Compound; Space group; Theory; avg. NN distance at the Cd site (4 neighbors) [angstrom]
Cd3BeTe3S; No. 8; DFT-r2SCAN; 2.767
CdAg2GeS3Se; No. 8; DFT-HSE06; 2.600